DFT results

r²SCAN molecular dynamics gives one impact of a neutral 25 eV Ar atom on α-quartz SiO2(0001) with 9.7 geminal silanols per nm², after 9.7 exchanges per nm² of OH for F (incident along the normal, aimed at a point 0.1 Å from the highest Si atom, on a line that passes 0.91 Å from F 1.3 Å above the top and 0.10 Å from Si at the top, slab at 0 K) (remark: the total energy wasn't well conserved; one trajectory, not a mean) a max. recoil KE of any Si slab atom of 1.87 eV, a max. recoil KE of any O slab atom of 1.86 eV and a max. recoil KE of any F slab atom of 10.61 eV.